We ran GGA-PBEsol on SnZrLi$_8$O$_8$ (Amm2, orthorhombic) (remark: doubtful) and found that its harmonic mean of the directional hole effective masses is 5.651 m_0. We ran GLLB-SC on B8 BaO (remark: doubtful) and found that its harmonic mean of the directional hole effective masses is 1.090 m_0. We ran r2SCAN meta-GGA on ordered ZnS$_{0.5}$Se$_{0.5}$ (Cm, monoclinic) (ε_[100] = +0.5%, uniaxial) and found that its harmonic mean of the directional hole effective masses is 0.435 m_0, its strain-induced change in total energy is 0.186 meV/atom and its longitudinal stress in uniaxial tension (+) or compression (−) is 0.445 GPa. When SnO (Pmn2$_1$, orthorhombic) (+6.75% [100]/[001] shear strain) is calculated with rev-vdW-DF2, the harmonic mean of the directional hole effective masses is 0.882 m_0, the strain-induced change in total energy is 6.378 meV/atom and the shear stress component is 1.570 GPa. We ran AM05 on Lu2SSe2 (Immm) (+2% uniaxial strain along [001], other dimensions held) and found that its harmonic mean of the directional hole effective masses is 0.335 m_0. We ran TM on Hg$_2$SiTe$_4$ (P1, triclinic) and found that its harmonic mean of the directional hole effective masses is 0.586 m_0. We ran GGA-PBEsol on Ba2SrTi3O9 (Cm) (+4.5% shear strain between [001] and [100]) (remark: doubtful) and found that its harmonic mean of the directional hole effective masses is 1.300 m_0. We ran r2SCAN meta-GGA on Pb$_2$CaBr$_6$ (R-3m, rhombohedral) (remark: doubtful) and found that its harmonic mean of the directional hole effective masses is 1.216 m_0. When Li$_2$RbBrCl$_2$ (Immm, orthorhombic) is calculated with TASK (remark: doubtful), the harmonic mean of the directional hole effective masses is 1.877 m_0. When Al7P6Sb (Cm) (+1.5% uniaxial strain along [010], other dimensions held) is calculated with GGA-PBEsol, the harmonic mean of the directional hole effective masses is 0.358 m_0, the strain-induced change in total energy is 2.107 meV/atom and the longitudinal stress in uniaxial tension (+) or compression (−) is 2.136 GPa. When ordered Sn$_{0.125}$Ge$_{0.875}$Se$_{0.5}$Te$_{0.5}$ (Pm, monoclinic) is calculated with r²SCAN+rVV10, the harmonic mean of the directional hole effective masses is 0.388 m_0. When CaAsO$_3$ (R-3, rhombohedral) is calculated with r2SCAN meta-GGA (remark: doubtful), the harmonic mean of the directional hole effective masses is 0.990 m_0.